First-principles data

formula; case; functional; remark; result
disordered RuO2 layer on Ru(0001), with 3.8 OH per nm² (a model of ruthenium's native oxide); "reaction AcOH → OAc* + H* (by O-H scission; AcOH = acetic acid), 1.57 nm² cell, gas at 10 Pa"; transition-state theory on rev-vdW-DF2//r²SCAN+rVV10; "this method missed its lab check on sticking probabilities; a lower path may exist; its electronic state is in doubt; one patch of a glass that a learned potential made; the product can fall back, so it assumes a further step that takes 1 s; the saddle may be that of another motion; with estimated vibrations"; "lg(r_net / s⁻¹) per site, competing pathways excluded, T = 150 °C 0.2; lg(r_net / s⁻¹) per site, competing pathways excluded, T = 250 °C -2.0; lg(r_net / s⁻¹) per site, competing pathways excluded, T = 350 °C -3.9; lg(r_net / s⁻¹) per site, competing pathways excluded, T = 450 °C -5.2"
one Sb atom on free-standing nanoporous graphene with a H-terminated one-ring pore (6 C atoms removed, 6 rim atoms each bonded to one H); where it lands, in a periodic sheet of 72 atoms; r²SCAN+rVV10; -; electron work function at the surface on the atom's side 4.21 eV